DFT results

crystal	symmetry	system	method	CBM depth below vacuum [eV]
KNa2S4Sb (001)	I-42m	3.9-Å-thick slab	r2SCAN	3.61
GeN2OSi (001)	P21	9.6-Å-thick slab	PW91	3.86